## Al2AsBP2(1 0 0) surface (I-4m2), 7.3 Å slab
r²SCAN results
E_vac − E_VBM: 5.1 eV

## Sr4AsPClBr (P2/m)
r²SCAN results
volume: 32 Å³ per atom

## intermetallic VPt12Pd3 (P4/mmm), point defect Au_Pt (site 3 of 5), dopant: Au, 8.33%
r²SCAN results
DOS near EF (about ±0.4 eV): 1.268 states/eV per atom

## Mo2PtC (molybdenum platinum carbide) (P-3m1), point defect S_C, on 1 of 9 sublattice sites
SevenNet-l3i5 (machine-learned potential) results
substitution energy: 1.6 eV

## Sr2BiNbO6 (strontium bismuth niobium oxide) (R3), point defect V_O[0] (4-fold site), 30 atoms per supercell, pure elements as reference
LDA results
remark: doubtful: it includes the strain energy of another functional's geometry
formation energy E_f: 4.9 eV

## intermetallic Y3Zn2Ga, film with its surfaces parallel to the (110) planes, thickness of about 8 Å, with substitution of the outermost Ga by Al
r²SCAN results
work function: 3.8 eV

## MgCd7Te8 (magnesium cadmium telluride) (I-42m), vanadium-for-cadmium substitution (site 3 of 3), on 1 of 14 sublattice sites
HSE results
calculated widest band gap in the vicinity of the Fermi level: 1.295 eV
calculated E_LUMO − E_HOMO: 1.295 eV
total magnetic moment per cell: 3 Bohr magnetons
largest atomic spin magnetic moment: 2.711 Bohr magnetons

## TiNb3Ga2 (Cmmm), (010) surface, 13.0 Å film
GGA-PBEsol results
work function: 4.3 eV

## Au2Ba2Ge3Mg2Si (C2)
GGA-PBEsol results
remark: doubtful: it relaxed to a cell whose proportions differ from the given one's by over 8%
enthalpy of formation: -0.6 eV per atom

## LaPt2PdSi2 (lanthanum platinum palladium silicide) (P-3m1), (11-20) surface plane, 10.5 Å slab
HSEsol results
remark: doubtful: it includes the strain energy of another functional's geometry
surface formation energy: 1.6 J/m^2

## rhombohedral BiAlO3 (R3c)
HSE results
calculated band-gap energy: 4.2 eV

## intermetallic BaCaZn(1 1 0) surface (P4/mmm), 8.2 Å slab
HSE results
remark: doubtful: it includes the strain energy of another functional's geometry
surface formation energy: 0.4 J/m^2

## scheelite-type GeO4U
GGA-PBEsol results
unit-cell edge length a: 5.088 Å
lattice parameter c: 10.98 Å
ρ_calc: 8.754 g/cc
mean nearest-neighbour distance: 1.873 Å
shortest interatomic distance: 1.786 Å
expt.: a = 5.08, c = 11.23 Å (scheelite)

## Cd4S5SeZn2 (P3m1)
GGA-PBEsol results
calculated widest band gap in the vicinity of the Fermi level: 0.602 eV
calculated E_LUMO − E_HOMO: 0.602 eV

## LaY3Te4 (lanthanum yttrium telluride) (Cmmm), point defect N_i[0], supercell of 48 atoms
HISS results
DOS near EF (about ±0.4 eV): 0.473 states/eV per atom

## HfPTe(1 0 0) surface (Immm), 10.8 Å slab
r²SCAN results
E_vac − E_VBM: 4.6 eV